β-Si3N4(0001) functionalized with NH2 at 6.0/nm² and NH at 6.0/nm², band of the twist of NH2 bonded to Hf and Si (mixed with the wag of NH2 bonded to Hf and Si; the higher in wavenumber of 2 such; one mode per cell) at the reacting site after the step N-HfCl2(NH2)* + NH3 → N-HfCl(NH2)2* + HCl (earlier: HfCl4 binds at N-H and loses Cl as HCl, then NH3 replaces the grafted group's Cl with NH2, releasing HCl), computational cell 1.5 nm² in area by r2SCAN+rVV10 (remark: such values missed their lab check in r2SCAN+rVV10; the product may have lower forms) => harmonic wavenumber 1066 cm-1
nitrogen substituting for oxygen near the interface of amorphous HfO2 on amorphous InGaZn4O7, 6.5 Å into the amorphous InGaZn4O7 from interface 2, at a site bonded to 1 Ga + 1 In + 2 Zn, Fermi level at the VBM of amorphous InGaZn4O7, against N2 molecules and O2 molecules by DFT-r2SCAN (remark: one site in one model; not checked against measurements) => formation energy (charge 0) 4.63 eV, formation energy (charge -1) 5.34 eV
GaN(10-10) passivated with one NH2 group per top-layer Ga and one H atom per top-layer N, reaction N-GaMe2* + N → N-GaMe(CH2)* + NH (hydrogen abstraction by a radical; following N-H* + GaMe3 → N-GaMe2* + CH4; the grafted Ga is bonded to one N and one NH2 of the surface), simulation box cross-sectional area: 0.99 nm2 by r2SCAN+rVV10 (remark: not checked against measurements; no other adsorption site was searched) => adsorption energy before reaction (negative if bound) -0.09 eV
BN, primary knock-on boron atom, hexagonal BN structure, bonded to 3 N, 192-atom cell at 0 K, at r2SCAN+rVV10's lattice, kicked about 3° off [0001], 88° from pointing at a bonded neighbour, on a line that passes 0.2 Å from the N atom 3.2 Å ahead, one trajectory after a recoil of 39.1 eV by RPBE on r2SCAN geometries (remark: not checked against measurements) => potential energy over the perfect crystal's (at the trajectory's highest frame) 28.73 eV
a-Ta2O5 surface, OH coverage 4.7 nm⁻², reaction O-Zr(NMe2)3* + H2O → O-Zr(NMe2)2(OH)* + HNMe2 (co-reactant's ligand exchange; following O-H* + Zr(NMe2)4 → O-Zr(NMe2)3* + HNMe2; the grafted Zr is bonded to two O and one OH of the surface), slab model with a 1.27 nm² lateral cell by r2SCAN+rVV10 (remark: this method missed its lab check on barriers; a higher saddle may lie on the way; one patch of a glass that a learned potential made; the reference surface relaxed to a lower form; the starting fragment isn't quite the equation's) => activation barrier (from the adsorbed state) 0.82 eV, transition-state energy (relative to the separated reactants) 0.03 eV
ordered Hf0.5Zr0.5O2 (Cmmm, no. 65), substitutional potassium impurity at the hafnium site by DFT-r2SCAN (remark: this charge state isn't settled) => Bader charge of the K atom (defect charge +1) 0.82 e, Bader charge of the K atom (defect charge -3) 0.80 e
Mo (Im-3m, no. 229), ordered alloy with Be substituting for 1 of 16 Mo atoms, Mo15Be cell in Pm-3m, no net charge, uniaxial-stress tension in [100], other stress components zero by DFT-r2SCAN => distance between the Mo-Mo neighbours that the load stretches most (at 12.5% tensile strain) 3.528 Å, distance between the Mo-Mo neighbours that the load stretches most (at 13.8% tensile strain) 3.568 Å, distance between the Mo-Mo neighbours that the load stretches most (at 15% tensile strain) 3.572 Å
the reaction Al(CH3CH(CH2)CH3)3Cl* → Al(CH3CH(CH2)CH3)3* + Cl* on Al-terminated RuAl(100) by harmonic transition-state theory on r2SCAN+rVV10//rev-vdW-DF2 (remark: the same calculation in rev-vdW-DF2 missed its lab check on barriers) => log10 of the backward rate constant in s⁻¹ (300 °C, per site at unit coverages) 3.8
thermal atomic layer deposition of Mo5Si3 from MoO2Br2 followed by SiH3Cl on the Si-terminated Mo5Si3(110) surface, doses: 10 Pa for 2 s then 100 Pa for 10 s, with 5 s purges by a mean-field microkinetic model on RPBE//rev-vdW-DF2 (worse than guessing on published processes) (remark: this model missed its lab check; some by-products' volatility is assumed; saturation is unsure, as dense layers rebuild the surface; no growth of Mo5Si3, with solid SiO2 favoured; that may be false, as this functional puts deposition too far uphill) => net Mo growth per cycle (100 °C) 0.00 atoms/nm², net Si growth per cycle (100 °C) 0.00 atoms/nm², net Mo growth per cycle (200 °C) 0.00 atoms/nm², net Si growth per cycle (200 °C) 0.00 atoms/nm², net Mo growth per cycle (300 °C) 0.00 atoms/nm², net Si growth per cycle (300 °C) 0.00 atoms/nm²
AlN(10-10) with one NH2 adsorbed at each top-layer Al site and one H at each top-layer N site, C atom (in C2H5Zn; bonded to 3 H and C) of the adsorbed product of the step N-H* + ZnEt2 → N-ZnEt* + C2H6, surface coverage 1.08 nm⁻² by PBEsol ΔSCF on r2SCAN+rVV10 geometries (remark: not checked against measurements; the product may have lower forms) => core-level C 1s binding-energy shift (relative to C bonded to 3 H and C in gaseous ZnEt2) -1.25 eV
clean C54 TiSi2(001) surface, intact adsorbed Ti(OiPr)4, surface coverage 0.64 nm⁻² by r2SCAN on r2SCAN+rVV10 geometries (remark: the thin slab distorts; the surface is metastable, as it has a lower form) => work function with the adsorbate 3.34 eV
a-HfO2 with OH coverage of 6.7 nm⁻², N atom (in C12H29N3Ta; bonded to C and Ta) of the adsorbed product of the step O-H* + Ta(NtBu)(NEt2)3 → O-Ta(NtBu)(NEt2)2* + HNEt2, surface coverage 0.84 nm⁻² by HSE06 ΔSCF on r2SCAN+rVV10 geometries (remark: not checked against measurements; one small patch, and a learned potential made the glass; the product may have lower forms) => core-level N 1s binding-energy shift (relative to N bonded to C and Ta in gaseous Ta(NtBu)(NEt2)3) -0.68 eV